Relaxed structures from a DFT study of EtOH adsorbed on Si(100)-(2×1), with one Br on each dimer atom

They can include metastable forms and reference structures, such as a clean host or a free molecule. Learned potentials proposed many of the starting structures, and made any amorphous part.

A slab (Br8C2H22OSi56), relaxed in r2SCAN+rVV10 with the first 32 atoms held:
89
Lattice="10.8715 0 0 0 10.8715 0 0 0 32" pbc="T T F"
H 0.806 0.806 5.004
H 6.24 0.804 5
H 1.912 1.912 5.004
H 7.349 1.914 5
H 3.524 3.524 5.004
H 8.958 3.522 5
H 4.63 4.63 5.004
H 10.067 4.632 5
H 0.804 6.24 5
H 6.242 6.242 5.004
H 1.914 7.349 5
H 7.348 7.348 5.004
H 3.522 8.958 5
H 8.959 8.959 5.004
H 4.632 10.067 5
H 10.066 10.066 5.004
Si 0 0 5.927
Si 5.436 0 5.927
Si 2.718 2.718 5.927
Si 8.154 2.718 5.927
Si 0 5.436 5.927
Si 5.436 5.436 5.927
Si 2.718 8.154 5.927
Si 8.154 8.154 5.927
Si 4.077 1.359 7.286
Si 9.513 1.359 7.286
Si 1.359 4.077 7.286
Si 6.795 4.077 7.286
Si 4.077 6.795 7.286
Si 9.513 6.795 7.286
Si 1.359 9.513 7.286
Si 6.795 9.513 7.286
Si 8.132 0.022 8.643
Si 5.458 2.697 8.643
Si 10.85 2.74 8.643
Si 8.175 5.414 8.643
Si 2.696 5.458 8.643
Si 0.022 8.132 8.642
Si 5.414 8.176 8.643
Si 2.74 10.85 8.642
Si 1.359 1.359 9.921
Si 4.077 4.077 9.922
Si 6.795 6.795 9.922
Si 9.513 9.513 9.92
Si 6.795 1.36 10.078
Si 9.512 4.078 10.078
Si 1.359 6.795 10.077
Si 4.077 9.514 10.077
Si 0 0.001 11.242
Si 2.719 2.716 11.243
Si 5.436 5.436 11.245
Si 8.156 8.153 11.242
Si 5.435 0.002 11.474
Si 8.154 2.719 11.476
Si -0.001 5.437 11.474
Si 2.715 8.158 11.474
Si 9.58 1.294 12.723
Si 4.01 1.423 12.727
Si 1.422 4.009 12.721
Si 6.73 4.143 12.727
Si 4.142 6.734 12.723
Si 9.449 6.862 12.726
Si 6.863 9.45 12.719
Si 1.292 9.582 12.724
Si 2.215 0.503 13.942
Si 0.507 2.211 13.934
Si 4.932 3.222 13.935
Si 3.224 4.93 13.921
Si 7.65 5.943 13.934
Si 5.944 7.652 13.926
Si 10.369 8.659 13.938
Si 8.66 10.367 13.933
Br 8.135 0.015 16.027
Br 5.434 2.716 16.038
Br 10.851 2.729 16.029
Br 2.685 5.424 16.028
Br 8.16 5.44 16.037
Br 0.032 8.169 16.035
Br 5.431 8.18 16.025
Br 2.717 10.842 16.034
H 2.927 7.942 17.317
O 2.696 8.331 18.168
H 4.521 6.272 18.44
H 2.061 6.491 18.902
C 2.757 7.303 19.154
C 4.158 6.758 19.348
H 4.848 7.564 19.604
H 2.394 7.766 20.073
H 4.174 6.019 20.153

A slab (Br8C2H22OSi56), relaxed in r2SCAN+rVV10 with the first 32 atoms held:
89
Lattice="10.8715 0 0 0 10.8715 0 0 0 32" pbc="T T F"
H 0.806 0.806 5.004
H 6.24 0.804 5
H 1.912 1.912 5.004
H 7.349 1.914 5
H 3.524 3.524 5.004
H 8.958 3.522 5
H 4.63 4.63 5.004
H 10.067 4.632 5
H 0.804 6.24 5
H 6.242 6.242 5.004
H 1.914 7.349 5
H 7.348 7.348 5.004
H 3.522 8.958 5
H 8.959 8.959 5.004
H 4.632 10.067 5
H 10.066 10.066 5.004
Si 0 0 5.927
Si 5.436 0 5.927
Si 2.718 2.718 5.927
Si 8.154 2.718 5.927
Si 0 5.436 5.927
Si 5.436 5.436 5.927
Si 2.718 8.154 5.927
Si 8.154 8.154 5.927
Si 4.077 1.359 7.286
Si 9.513 1.359 7.286
Si 1.359 4.077 7.286
Si 6.795 4.077 7.286
Si 4.077 6.795 7.286
Si 9.513 6.795 7.286
Si 1.359 9.513 7.286
Si 6.795 9.513 7.286
Si 8.133 0.021 8.643
Si 5.458 2.696 8.642
Si 10.85 2.74 8.642
Si 8.176 5.414 8.642
Si 2.696 5.458 8.643
Si 0.021 8.133 8.643
Si 5.414 8.176 8.642
Si 2.74 10.85 8.643
Si 1.358 1.358 9.921
Si 4.077 4.077 9.92
Si 6.796 6.796 9.921
Si 9.512 9.512 9.925
Si 6.795 1.359 10.078
Si 9.513 4.077 10.077
Si 1.358 6.795 10.078
Si 4.077 9.512 10.077
Si 0 0 11.246
Si 2.717 2.717 11.24
Si 5.437 5.436 11.24
Si 8.153 8.152 11.247
Si 8.155 2.717 11.475
Si 10.87 5.437 11.475
Si 2.717 8.155 11.475
Si 5.437 10.87 11.474
Si 9.578 1.293 12.727
Si 4.009 1.421 12.721
Si 1.422 4.009 12.721
Si 6.733 4.146 12.721
Si 4.145 6.732 12.72
Si 9.446 6.859 12.729
Si 6.86 9.447 12.727
Si 1.293 9.578 12.728
Si 2.213 0.506 13.937
Si 0.504 2.215 13.936
Si 4.933 3.221 13.921
Si 3.226 4.929 13.919
Si 7.647 5.94 13.941
Si 5.939 7.649 13.937
Si 10.367 8.658 13.937
Si 8.658 10.367 13.937
Br 8.139 0.01 16.033
Br 5.449 2.707 16.023
Br 10.859 2.742 16.031
Br 2.711 5.449 16.024
Br 8.122 5.429 16.046
Br 0.008 8.136 16.033
Br 5.423 8.139 16.039
Br 2.733 10.866 16.035
H 5.231 5.103 17.595
H 3.409 3.507 18.405
O 5.49 5.323 18.496
H 3.565 5.95 18.973
C 4.331 5.24 19.317
C 3.757 3.838 19.387
H 4.514 3.134 19.736
H 2.908 3.804 20.073
H 4.654 5.57 20.306

A slab (Br8C2H22OSi56), relaxed in r2SCAN+rVV10 with the first 32 atoms held:
89
Lattice="10.8715 0 0 0 10.8715 0 0 0 32" pbc="T T F"
H 0.806 0.806 5.004
H 6.24 0.804 5
H 1.912 1.912 5.004
H 7.349 1.914 5
H 3.524 3.524 5.004
H 8.958 3.522 5
H 4.63 4.63 5.004
H 10.067 4.632 5
H 0.804 6.24 5
H 6.242 6.242 5.004
H 1.914 7.349 5
H 7.348 7.348 5.004
H 3.522 8.958 5
H 8.959 8.959 5.004
H 4.632 10.067 5
H 10.066 10.066 5.004
Si 0 0 5.927
Si 5.436 0 5.927
Si 2.718 2.718 5.927
Si 8.154 2.718 5.927
Si 0 5.436 5.927
Si 5.436 5.436 5.927
Si 2.718 8.154 5.927
Si 8.154 8.154 5.927
Si 4.077 1.359 7.286
Si 9.513 1.359 7.286
Si 1.359 4.077 7.286
Si 6.795 4.077 7.286
Si 4.077 6.795 7.286
Si 9.513 6.795 7.286
Si 1.359 9.513 7.286
Si 6.795 9.513 7.286
Si 8.132 0.022 8.643
Si 5.458 2.696 8.643
Si 10.85 2.74 8.643
Si 8.176 5.414 8.642
Si 2.696 5.458 8.643
Si 0.022 8.132 8.643
Si 5.414 8.176 8.643
Si 2.74 10.85 8.642
Si 1.359 1.358 9.921
Si 4.077 4.077 9.922
Si 6.795 6.795 9.921
Si 9.512 9.512 9.921
Si 6.795 1.359 10.078
Si 9.513 4.078 10.078
Si 1.359 6.795 10.078
Si 4.077 9.513 10.077
Si 2.718 2.716 11.243
Si 5.437 5.435 11.243
Si 8.153 8.153 11.243
Si 0 10.87 11.242
Si 5.436 0 11.475
Si 8.153 2.719 11.474
Si 10.87 5.439 11.475
Si 2.718 8.155 11.474
Si 9.576 1.292 12.721
Si 4.013 1.425 12.726
Si 1.426 4.015 12.722
Si 6.73 4.143 12.726
Si 4.144 6.731 12.721
Si 9.447 6.864 12.725
Si 6.861 9.447 12.724
Si 1.292 9.577 12.725
Si 2.215 0.502 13.933
Si 0.507 2.211 13.922
Si 4.931 3.225 13.935
Si 3.225 4.934 13.929
Si 7.65 5.941 13.935
Si 5.941 7.649 13.934
Si 10.368 8.658 13.942
Si 8.66 10.366 13.934
Br 8.134 0.013 16.029
Br 5.438 2.717 16.038
Br 10.853 2.704 16.032
Br 8.164 5.438 16.039
Br 2.688 5.463 16.019
Br -0.001 8.124 16.033
Br 5.418 8.162 16.03
Br 2.721 10.859 16.033
H 10.869 5.283 17.266
O 0.101 5.64 18.154
H 1.431 4.109 18.626
C 0.521 4.584 19.017
H 10.615 3.81 19.08
H 1.559 5.938 20.321
C 0.779 5.178 20.38
H 10.745 5.645 20.768
H 1.1 4.405 21.079

A slab (Br8C2H22OSi56), relaxed in r2SCAN+rVV10 with the first 32 atoms held:
89
Lattice="10.8715 0 0 0 10.8715 0 0 0 32" pbc="T T F"
H 0.806 0.806 5.004
H 6.24 0.804 5
H 1.912 1.912 5.004
H 7.349 1.914 5
H 3.524 3.524 5.004
H 8.958 3.522 5
H 4.63 4.63 5.004
H 10.067 4.632 5
H 0.804 6.24 5
H 6.242 6.242 5.004
H 1.914 7.349 5
H 7.348 7.348 5.004
H 3.522 8.958 5
H 8.959 8.959 5.004
H 4.632 10.067 5
H 10.066 10.066 5.004
Si 0 0 5.927
Si 5.436 0 5.927
Si 2.718 2.718 5.927
Si 8.154 2.718 5.927
Si 0 5.436 5.927
Si 5.436 5.436 5.927
Si 2.718 8.154 5.927
Si 8.154 8.154 5.927
Si 4.077 1.359 7.286
Si 9.513 1.359 7.286
Si 1.359 4.077 7.286
Si 6.795 4.077 7.286
Si 4.077 6.795 7.286
Si 9.513 6.795 7.286
Si 1.359 9.513 7.286
Si 6.795 9.513 7.286
Si 8.132 0.022 8.643
Si 5.458 2.696 8.642
Si 10.85 2.74 8.643
Si 8.176 5.415 8.642
Si 2.696 5.458 8.643
Si 0.021 8.133 8.643
Si 5.414 8.176 8.643
Si 2.74 10.85 8.642
Si 1.358 1.359 9.921
Si 4.077 4.077 9.921
Si 6.796 6.796 9.921
Si 9.512 9.513 9.923
Si 6.795 1.36 10.078
Si 9.512 4.078 10.078
Si 1.358 6.796 10.077
Si 4.077 9.514 10.077
Si 0 0.001 11.245
Si 2.718 2.718 11.242
Si 5.436 5.436 11.241
Si 8.153 8.154 11.245
Si 5.436 0.001 11.475
Si 8.154 2.719 11.475
Si 10.869 5.439 11.475
Si 2.716 8.157 11.474
Si 9.578 1.295 12.725
Si 4.009 1.424 12.724
Si 1.421 4.011 12.721
Si 6.732 4.147 12.724
Si 4.145 6.735 12.718
Si 9.446 6.861 12.729
Si 6.86 9.449 12.724
Si 1.292 9.58 12.728
Si 2.212 0.507 13.937
Si 0.503 2.217 13.936
Si 4.93 3.226 13.927
Si 3.223 4.935 13.918
Si 7.647 5.944 13.94
Si 5.939 7.654 13.934
Si 10.365 8.661 13.937
Si 8.656 10.37 13.935
Br 8.132 0.02 16.029
Br 5.434 2.727 16.036
Br 10.857 2.745 16.03
Br 8.123 5.436 16.046
Br 2.707 5.458 16.021
Br 0.004 8.141 16.035
Br 5.423 8.149 16.034
Br 2.731 10.866 16.035
H 5.303 5.205 17.575
H 3.463 3.723 18.53
O 5.567 5.497 18.454
H 3.654 6.211 18.853
C 4.403 5.524 19.273
C 3.801 4.147 19.479
H 4.539 3.47 19.912
H 2.94 4.198 20.15
H 4.729 5.945 20.225
